First-principles data

1. NMe3 adsorbed on bare TiN(100), intact molecule, surface coverage 0.86 nm^-2: r²SCAN+rVV10 shortest interfacial N-Ti bond, adsorbate N to substrate Ti 2.45 Å, largest C-N bond length change upon adsorption 0.020 Å